Crystal	Case	Functional	Remark	Result
a 5-layer stack of WSe2 in AbA BaB CbC BaB AbA stacking	sites lettered from the bottom, anions in capitals	DFT (LDA)	not checked against measurements	valence band edge referenced to the upper vacuum level -5.089 eV; conduction band minimum relative to the top vacuum level -4.122 eV
3-layer stack of BN in Ab Ca Ab stacking	sites labeled bottom to top, uppercase for anions and lowercase for cations	HSE06 on r2SCAN+rVV10 geometries	not checked against measurements	valence band maximum with respect to the top-side vacuum level, at 0.95 of the Γ→K distance -6.549 eV; layer 1 contribution to the VBM (layers counted from the bottom) 13 %; layer 2 contribution to the VBM (layers counted from the bottom) 74 %; layer 3 contribution to the VBM (layers counted from the bottom) 13 %; conduction band minimum at M relative to the top vacuum level -0.795 eV; wavefunction weight on layer 1 from the bottom at the conduction band edge E_c 28 %